rs-MgO (16-f.u. supercell, 2 Mg replaced with Sr), one quasi-random realization, no residual stress by r2SCAN+rVV10 (remark: not checked against measurements) → energy relative to 0.875 rock-salt MgO + 0.125 rock-salt SrO 268.7 meV per formula unit